Calculated properties

- non-crystalline InGaZnO₄, O atom (bonded to 1 In, 1 Ga and 2 Zn; 3.26 Å from the defect) at an O vacancy holding one H (charge +1; as H on metal; the missing O was bonded to 1 In, 1 Ga and 1 Zn; nearest metals Ga at 2.0 Å, In at 2.3 Å, Zn at 2.5 Å, Ga at 2.8 Å and Ga at 3.2 Å): LAK on r2SCAN geometries (remark: such values missed their lab check; a learned potential made the glass) electric quadrupole coupling constant C_Q of the O-17 nucleus 1.67 MHz